Simulation summary

reaction MoOF2(g) + e⁻ → MoF2⁻(g) + O(g) | B2GP-PLYP-D3(BJ)//ωB97X-D3(BJ) (remark: not checked against measurements; a ground state's spin is unsure) | thermochemical onset at 0 K 5.58 eV
CCHCH2CCCH2CH2CO on Ru(0001) | rev-vdW-DF2 (remark: this method missed its lab check) | formation energy (gas-phase references: CH4, H2O, H2) 6.47 eV
gaseous SiHFBrI⁺, doublet, cation of: bromofluoroiodosilane | ωB97X-D3(BJ) | Si-H internuclear distance 1.459 Å | Si-F internuclear distance 1.561 Å | Si-Br internuclear distance 2.189 Å | Si-I internuclear distance 2.462 Å | bromine–silicon–fluorine angle 114 ° | bromine–silicon–hydrogen angle 117 °
heavily tungsten-doped SnO2 (P42/mnm) with 3.12% tin-site substitution (8.6×10²⁰ cm⁻³), periodic charge-neutral doping, pristine r2SCAN lattice constants, SOC not included | LAK on r²SCAN geometries (remark: not checked against measurements) | calculated majority-spin in-gap impurity band centroid above the valence band edge 1.51 eV | calculated lower edge of the spin-up (majority) impurity band in the bandgap relative to EV 1.50 eV | calculated in-gap impurity band (IB) upper edge for majority spin (VBM = 0) 1.52 eV | fractional occupation of the majority-spin impurity band in the band gap 100 % | W-projected weight of the in-gap impurity band (majority spin) 70 % | degree of localisation of the majority-spin in-gap impurity band on the atoms neighbouring W 9 %
wurtzite ZnO alloyed with Mg at 25% of cation sites, with Mg filling contiguous (0001) planes in turn, variable-cell relaxation to zero stress, Zn36Mg12O48 supercell | DFT-PBEsol (remark: not checked against measurements) | static dielectric constant perpendicular to c at fixed strain 8.69 | ε33^S (static) 9.17
In-substituted polar orthorhombic HfO2 with In on 6.25% of cation sites and 1.56% of the O sites vacant to compensate it, (001) thin film under 0% epitaxial strain, equal biaxial, one Hf30In2O63 SQS supercell, single-domain, Cartesian 1 along the longest lattice vector of the polar cell, 3 along +P with fluorite as the zero of polarization | r²SCAN+rVV10 (remark: not checked against measurements) | effective d33 of a film clamped by its substrate, along the film normal -2.92 pm/V
outward diffusion of Si at the Al-terminated θ-CuAl2(001) surface, 1.4 Si atoms/nm², from its most stable site 2.15 to 4.3 Å deep to that on the surface | rev-vdW-DF2 (remark: not checked against measurements; a whole plane shifted sideways, so it may depend on the slab's size; metastable, as a structure with a displaced host atom lies lower; a lower route may have been missed; only for the fall into a nearer minimum, so the whole way out may be far slower; rough, as the saddle is mainly a motion of other atoms; the saddle leads to a state with a displaced host atom) | rate prefactor ν at 300 °C 6.3e+12 s⁻¹
one added water molecule (whole or as two hydroxyls) in amorphous In-Zn oxide (In:Zn = 1:1), at a site beside a void where it rests at charge 0 as two hydroxyls, with O bonded to Zn at 1.95 Å, Zn at 2.12 Å, In at 2.15 Å, and O bonded to Zn at 2.01 Å, Zn at 2.14 Å, Zn at 2.23 Å | HSE06 (relaxed in HSE06) (remark: a learned potential made the glass; not checked against measurements, and a related check on crystals missed; one site in one model; includes a lasting rearrangement of the glass) | energy of the dissociated state (two OH groups) relative to the molecular state -0.19 eV
Al + Cr system (two neutral atoms in free space), lowest state found, referenced to the free atoms | scalar-relativistic CCSD(T) (remark: not checked against measurements; less sure, as one determinant describes the pair poorly) | interatomic potential energy U(r) at r = 0.9 Å 104.0 eV | interatomic potential energy U(r) at r = 1.2 Å 26.52 eV | interatomic potential energy U(r) at r = 1.3 Å 17.67 eV | interatomic potential energy U(r) at r = 1.4 Å 11.87 eV
underdense amorphous InGaZnO4 of density 5.53 g/cm³, Ga atom (bonded to 4 O at 1.83 to 1.93 Å), pristine, quenched model 4 | r²SCAN with semicore states (remark: such values missed their lab check; a learned potential made the glass) | gallium-71 quadrupolar coupling C_Q 22.2 MHz
gas-phase ion-pair formation e⁻ + SiMeCl2 → SiMeCl⁺ + Cl⁻ + e⁻ | r²SCAN-D4//ωB97X-D3(BJ) (remark: not checked against measurements) | thermochemical onset at 0 K 8.40 eV
gas-phase reaction RuCpH(CO)2 → RuCp(CO)2 + H | a collision-limit estimate on ωB97M(2)//PBE0-D3(BJ) (remark: not checked against measurements) | log10 of an upper bound on the high-pressure rate constant in s⁻¹ at 200 °C -18.5 | log10 of an upper bound on the high-pressure rate constant in s⁻¹ at 300 °C -12.3 | log10 of an upper bound on the high-pressure rate constant in s⁻¹ at 400 °C -8.0
4H-silicon carbide, complex of O at the C position and interstitial H, 4H polytype, charge 0, spin 1/2, on the quasi-cubic site of C, about C1 symmetry, nucleus: Si with 1 H at 1.74 Å and 3 C at 1.86 to 1.89 Å, with the most spin | DD-PBE0 on HSE06 geometries (remark: this charge is never the stable one; the isotropic part lacks core polarization) | Fermi-contact hyperfine coupling a for silicon-29 -402 MHz | ²⁹Si anisotropic HFCC A_aniso (A∥ = A_iso + 2A_aniso) -45.9 MHz
gaseous InH2Ph, name: dihydrido(phenyl)indium | binary-encounter-Bethe (BEB) theory on Hartree-Fock orbitals with an ωB97M-V threshold (remark: not checked against measurements) | total ionization cross section at an incident electron energy of 70 eV 17.3 Å² | total ionization cross section at an incident electron energy of 100 eV 16.8 Å² | total ionization cross section at an incident electron energy of 200 eV 13.4 Å² | total ionization cross section at an incident electron energy of 500 eV 7.99 Å² | total ionization cross section at an incident electron energy of 1000 eV 4.89 Å²
a-TiO2 with a surface OH coverage of 4.1 per nm², reaction O-H* + MoCl5 → O-MoCl4* + HCl at a full inhibitor layer of bis(dimethylamino)dimethylsilane (bound by SiMe2(NMe2)2 + H* → SiC4H12N* + C2H7N; 2.0 per nm²), 1.46 nm² surface unit cell | r²SCAN+rVV10 (remark: not checked against measurements; one patch of a glass that a learned potential made) | ΔE‡ relative to the separated reactants -0.30 eV | change in transition-state energy on inhibition, inhibited minus uninhibited, most favourable site on each surface 0.68 eV | reaction energy with the products still adsorbed, referenced to the separated reactants -0.90 eV | energy of the separated products relative to the separated reactants -0.58 eV
Si(100)-(2×1) with one OH and one H coadsorbed on each dimer in a non-alternating arrangement along the row, O atom (in CH2O2; bonded to C, and to Si of the surface) of reacted HCOOH (inserted into a surface Si-Si bond), at a coverage of 0.85/nm² | r²SCAN+rVV10 (remark: other products may be lower) | O–C bond length 1.41 Å | length of the O-Si bond to the substrate 1.65 Å | vertical distance above the highest heavy atom of the adsorbate-free surface -0.4 Å
bare W(110) slab, reaction Hf(NMe2)4 → C8H23HfN4* + H* (by C-H scission; Hf(NMe2)4 = tetrakis(dimethylamido)hafnium) at a full inhibitor layer of iodoethane (bound by EtI → C2H4* + I* + ½ H2; 2.7 per nm²), less one molecule per cell,, 1.48 nm² slab cell, gas phase at 10 Pa | transition-state theory on optB88-vdW//r²SCAN+rVV10 (remark: not checked against measurements; assumes that the H is carried off; the inhibitors move aside, over an unknown barrier; the reference layer relaxed to a lower form; with estimated vibrations) | lg(r_net / s⁻¹) per site, competing pathways excluded, T = 150 °C -4.4 | lg(r_net / s⁻¹) per site, competing pathways excluded, T = 250 °C -4.9 | lg(r_net / s⁻¹) per site, competing pathways excluded, T = 350 °C -5.2
gas-phase dissociative electron attachment e⁻ + Al(MeCp) → Al⁻ + MeCp | CCSD(T)//ωB97X-D3(BJ) (remark: not checked against measurements) | thermochemical onset at 0 K 3.51 eV
WAl4 (No. 8), r2SCAN-optimized geometry with lattice parameters c < a < b | HSE06 + Boltzmann transport with a constant mean free path (remark: not checked against measurements) | transverse orbital magnetoresistance Δρ/ρ at Bλ = 100 T nm (averaged over three axes) 0.98 % | transverse orbital magnetoresistance Δρ/ρ at Bλ = 1000 T nm (averaged over three axes) 35 % | longitudinal orbital MR (three-axis average, field × mean free path = 100 T nm) 0.26 % | longitudinal orbital MR (three-axis average, field × mean free path = 1000 T nm) 9.6 %
delta-AuSn, single-crystalline, (0001) top surface, in-plane current with I ⟂ [11-20], specularity parameter p = 0 at all surfaces | r²SCAN + a Boltzmann size-effect model (remark: not checked against measurements; its bulk resistivity comes from a calculation that missed its lab check) | electrical resistivity as a 5 nm thin film at 295 K 24.1 μΩ cm | electrical resistivity as a 10 nm thin film at 295 K 17.4 μΩ cm | electrical resistivity as a 20 nm thin film at 295 K 14.0 μΩ cm
C6H6-covered Si/Ti-terminated Ti5Si3(0001), 1.44 nm² surface supercell | rev-vdW-DF2 (remark: the program warned about an electronic state) | WF at 0.7 per nm² 4.16 eV | WF at 1.4 per nm² 3.91 eV | WF at 2.1 per nm² 3.71 eV
non-polar orthorhombic (Pbcn) HfO2 with Gd on 12.5% of the cation sites, Ti on 6.25% of the cation sites and compensating vacancies on 3.12% of the O sites, stress-free, one quasi-random Hf26Gd4Ti2O62 cell | DFT-PBEsol (remark: not checked against measurements) | minimum pseudocubic lattice parameter 5.018 Å | middle pseudocubic lattice parameter 5.211 Å | longest edge of the pseudocubic cell 5.661 Å
surface reaction Ru(C2H5)Cl(CO)3* + H* → RuCl(CO)3* + C2H6* on the Al-terminated RuAl(100) surface | RPBE//rev-vdW-DF2 (remark: a much lower path may exist) | ETS − EIS, with the reactants adsorbed separately as the initial state 1.69 eV
a-In-Zn-O (cation ratio In:Zn = 5:1), In atom (bonded to 4 O at 2.07 to 2.13 Å), pristine, quenched model 2 | r²SCAN with semicore states (remark: such values missed their lab check, which had only other elements; a learned potential made the glass) | ¹¹⁵In C_Q 133 MHz
AlH2(Me-amd) adsorbed on Al/Rh-terminated RhAl(110), Me-amd: N,N'-dimethylacetamidinate | rev-vdW-DF2 | C-C bond length of the adsorbed species 1.49 Å | d(Al–H) in the adsorbate 1.98 Å
self-trapped holes (a peroxide at charge +2) in amorphous In-Ga-Zn oxide (In:Ga:Zn = 5:1:6), on atoms within a few Å of an O site at the top of the valence band, originally bonded to Ga at 1.90 Å, Zn at 1.95 Å, Zn at 2.07 Å, In at 2.33 Å | DFT-r2SCAN (remark: a learned potential made the glass; not checked against measurements, and a related check on crystals missed; one site in one model; the holes would rather be in the valence band) | (0/+2) CTL below the CBM 1.29 eV | (0/+2) CTL above the VBM -0.22 eV
perovskite SrTiO3 with 1 La for Sr and 1 Ga for Ti in 8 formula units, one quasi-random cell, stress-free, space group P1, pseudocubic axes a ≤ b ≤ c, single domain at 0 K and fixed strain | r²SCAN+rVV10 with PBEsol's Born charges and ε∞ (remark: this method missed its lab check; a very soft mode makes the permittivity uncertain along one axis; functionals disagree on how polar it is; the cell is polar, so this may be a frozen ferroelectric's response; its symmetry isn't settled; omits the quantum motion that keeps real SrTiO3 non-polar) | minimum eigenvalue of the total (electronic + ionic) dielectric tensor 243 | median eigenvalue of the static permittivity tensor εs 293 | highest principal value of the static permittivity tensor 494
surface reaction CH3I* → CH3* + I* on the Al-terminated γ-TiAl(110) surface | harmonic transition-state theory on rev-vdW-DF2 (remark: this method missed its lab check on barriers) | lg(k_fwd/s⁻¹) at 200 °C 6.3 | lg(k_fwd/s⁻¹) at 300 °C 7.4 | lg(k_fwd/s⁻¹) at 400 °C 8.2 | log10 of the reverse rate constant in s⁻¹ at 300 °C, per site at unit coverages -2.7 | common logarithm of the reaction probability per molecule striking the surface from the gas at 300 °C -4.1
Al at the Σ27 (115)[1-10] symmetric tilt grain boundary in fcc Cu, substituting on the most compressed Cu site, one solute atom per 1.00 nm² | DFT-r2SCAN (remark: this method missed its lab check) | E_seg vs. substitutional solute in bulk Cu (E_seg < 0: segregation favored) 0.09 eV
sublimation 1/2 Ta2(OiPr)8(OMe)2(s) → TaC13H31O5(g), molecular solid crystallizing in P-1, primitive cell containing 1 formula unit | PBE0-D4//rev-vdW-DF2 (remark: the same calculation in rev-vdW-DF2 missed its lab check on differences between like compounds) | E_sub (no ZPE or thermal corrections) 132.9 kJ mol⁻¹ | molar sublimation enthalpy Δ_subH_m(298 K) 128.7 kJ mol⁻¹
gas-phase reaction CoCp(CO) + SiH(OSiH3)3 → CoH(Si(OSiH3)3)Cp(CO), second reactant: a molecular model of a hydride; surface modeled: silica | PW6B95-D3(BJ)//ωB97X-D3(BJ) (remark: not checked against measurements; the bond is only partly broken in the product) | enthalpy of reaction at 298 K -72.5 kJ mol⁻¹
TiN(111) terminated by a full O overlayer where the next N plane would sit, with one H per three O, reaction O-H* + HfCpCl3 → O-HfCl3* + CpH (HfCpCl3 = trichloro(cyclopentadienyl)hafnium), 0.93 nm² slab cell, gas phase at 10 Pa | transition-state theory on optB88-vdW//r²SCAN+rVV10 (remark: r2SCAN+rVV10 missed its lab check on sticking probabilities; with estimated vibrations) | lg(r_net / s⁻¹) per site, competing pathways excluded, T = 150 °C 0.0 | lg(r_net / s⁻¹) per site, competing pathways excluded, T = 250 °C -0.4 | lg(r_net / s⁻¹) per site, competing pathways excluded, T = 350 °C -0.6 | lg(r_net / s⁻¹) per site, competing pathways excluded, T = 450 °C -0.8